DFT results

According to DFT (r2SCAN), RbCuCdO2 (P2/c) has an avg. Bader vol. (Rb) of 26.8 Å³, an avg. Bader vol. (Cu) of 15.8 Å³, an avg. Bader vol. (Cd) of 16.6 Å³ and an avg. Bader vol. (O) of 16.3 Å³.
At the DFT (r2SCAN) level, Pd3Se (Cmcm) shows an avg. Bader vol. (Pd) of 16.6 Å³ and an avg. Bader vol. (Se) of 16.7 Å³.
At the DFT (r2SCAN) level, Mn2Rh5SnB2 (P4/mbm) shows an avg. Bader vol. (Mn) of 11.4 Å³, an avg. Bader vol. (Rh) of 16.2 Å³, an avg. Bader vol. (Sn) of 14.9 Å³ and an avg. Bader vol. (B) of 6.9 Å³.
At the r2SCAN+rVV10 level, NaLiBa2Br6 (P2_1/c) shows an avg. Bader vol. (Na) of 8.9 Å³, an avg. Bader vol. (Li) of 3.9 Å³, an avg. Bader vol. (Ba) of 27.2 Å³ and an avg. Bader vol. (Br) of 38.8 Å³.
At the DFT (r2SCAN) level, MgZr6Zn23 (Fm-3m) shows an avg. Bader vol. (Mg) of 6.2 Å³, an avg. Bader vol. (Zr) of 15.5 Å³ and an avg. Bader vol. (Zn) of 16.3 Å³.
According to r2SCAN+rVV10, BaAgBi3 (Pmn2_1) has an avg. Bader vol. (Ba) of 28.8 Å³, an avg. Bader vol. (Ag) of 25.2 Å³ and an avg. Bader vol. (Bi) of 36.4 Å³.
At the r2SCAN+rVV10 level, orthorhombic CaCl2 (Pnnm) shows an avg. Bader vol. (Ca) of 13.2 Å³ and an avg. Bader vol. (Cl) of 34.2 Å³.
According to DFT (r2SCAN), Y3CrAl3Sn2 (P-62m) has an avg. Bader vol. (Y) of 16.9 Å³, an avg. Bader vol. (Cr) of 21.0 Å³, an avg. Bader vol. (Al) of 19.0 Å³ and an avg. Bader vol. (Sn) of 35.8 Å³.
At the DFT (r2SCAN) level, Ca3ZnAl4 (Pmmn) shows an avg. Bader vol. (Ca) of 16.3 Å³, an avg. Bader vol. (Zn) of 28.9 Å³ and an avg. Bader vol. (Al) of 29.9 Å³.
According to r2SCAN+rVV10, KZrPS5 (C2/m) has an avg. Bader vol. (K) of 22.9 Å³, an avg. Bader vol. (Zr) of 12.7 Å³, an avg. Bader vol. (P) of 10.1 Å³ and an avg. Bader vol. (S) of 32.4 Å³.
According to DFT (r2SCAN), YMgAu4Al2 (R-3m) has an avg. Bader vol. (Y) of 15.2 Å³, an avg. Bader vol. (Mg) of 5.2 Å³, an avg. Bader vol. (Au) of 27.2 Å³ and an avg. Bader vol. (Al) of 9.3 Å³.
According to DFT (r2SCAN), Y4Mg3Mn2 (P2/m) has an avg. Bader vol. (Y) of 22.3 Å³, an avg. Bader vol. (Mg) of 24.4 Å³ and an avg. Bader vol. (Mn) of 34.6 Å³.
At the DFT (r2SCAN) level, Mn3CoB4 (Pm) shows an avg. Bader vol. (Mn) of 8.7 Å³, an avg. Bader vol. (Co) of 9.2 Å³ and an avg. Bader vol. (B) of 7.5 Å³.
According to DFT (r2SCAN), Co2RhIr (I-4m2) has an avg. Bader vol. (Co) of 10.0 Å³, an avg. Bader vol. (Rh) of 14.0 Å³ and an avg. Bader vol. (Ir) of 16.2 Å³.
According to DFT (r2SCAN), Ta5Cr4Rh (P4/mmm) has an avg. Bader vol. (Ta) of 15.7 Å³, an avg. Bader vol. (Cr) of 13.2 Å³ and an avg. Bader vol. (Rh) of 18.3 Å³.
According to DFT (r2SCAN), CuTa2Te4 (Pm) has an avg. Bader vol. (Cu) of 16.5 Å³, an avg. Bader vol. (Ta) of 16.1 Å³ and an avg. Bader vol. (Te) of 31.0 Å³.